Simulation summary

According to HSE, Nb substituting for Ti in Ti6Rh7Al16 in Fm-3m (1 in 6) (remark: doubtful: it includes the strain energy of another functional's geometry) has a substitution energy of -0.23 eV. According to r²SCAN, V substituting for Ge (6-fold site) in titanite-type CaGe2O5 in C2/c (1 in 8) has a calculated gap between filled and empty levels of 1.243 eV. At the GGA-PBEsol level, Ga substituting for Si in LaMn2BSi2 in P4/mmm (1 in 8) shows a substitution energy of 0.43 eV. At the r2SCAN+SOC level, neutral Si_Pd (11-fold site) in Pd6BaSi4 in #187 (supercell size: 33 atoms) shows a density of states within about 0.4 eV of the Fermi level of 0.394 states/eV per atom. According to GW (G₀W₀@HSE06), hexagonal perovskite NiBaO3 has a calculated widest gap near the Fermi level of 3.817 eV and a calculated gap between filled and empty levels of 3.817 eV. According to HLE16, a film, in (100) orientation, of MgBaAsF (≈11-Å-thick layer with the outermost As substituted by Sb, indices in the ordered crystal's lattice basis) has a calculated band gap of 1.44 eV. According to BEEF-vdW, an isolated sheet of BiYO2I2 in #99 (1 monolayer) has a formation energy of -1.96 eV per atom. According to HSE, neutral O_i in Bi5Sn2Ba4 in #2 (supercell size: 33 atoms) has a density of states within about 0.4 eV of the Fermi level of 0.382 states/eV per atom.